- La2PdNiSb2 (lanthanum palladium nickel antimonide) [P-6m2]: HSE density of states within about 0.2 eV of the Fermi level 0.279 states/eV per atom
- LaCoRhPt3 [Imma]: GGA-PBEsol (remark: not the ground state) bulk modulus 182 GPa
- Sc2Mn3Al [R-3m]: PBEsol+SOC density of states within about 0.4 eV of the Fermi level 0.992 states/eV per atom
- Hf2Zr2NbN5 (hafnium zirconium niobium nitride) [I4mm], (110) slab, film thickness 4.5 Å: r²SCAN computed band gap 0.00 eV
- Co3Si (cobalt silicide) [P63/mmc], substitutional Cr impurity at the Co site, 1-in-18 replacement: mBEEF (remark: doubtful: the cells may be in different spin or electronic states, so their differences needn't come from the stated change) density of states within about 0.4 eV of the Fermi level 0.697 states/eV per atom
- Ba3ScTi2O9 (barium scandium titanium oxide) [P-3m1], neutral vacancy on the Ti sublattice, vs. pure elements, 30 atoms/cell: r2SCAN+D3(BJ)-ATM formation energy 15.45 eV
- YSc4CuS8 (yttrium scandium copper sulfide) [R3m], neutral vacancy on the Sc sublattice (6-fold site), vs. pure elements, 28 atoms/cell: HSE (remark: doubtful: it includes the strain energy of another functional's geometry) formation energy 9.51 eV
- Pt-Sn compound PtSn2 [P21/c], (010) slab, film thickness 6.6 Å: r²SCAN work function 4.28 eV
- Hf4Zr3C7 (hafnium zirconium carbide) [Cm]: r2SCAN+D3(BJ) density of states within about 0.4 eV of the Fermi level 0.133 states/eV per atom
- LuNaSeS [P2/m]: r²SCAN energy of mixing from NaLuSe2 and NaLuS2 in the R-3m structure 11.39 meV/atom
- Rh5GaS8 (rhodium gallium sulfide) [I-4m2], neutral interstitial O atom, vs. pure elements, 28 atoms/cell: r²SCAN formation energy -0.91 eV
- Au2CuAlTe4 (gold copper aluminum telluride) [I-42m], substitutional Sn impurity at the Cu site, 1-in-4 replacement: SCAN+rVV10 density of states within about 0.4 eV of the Fermi level 0.439 states/eV per atom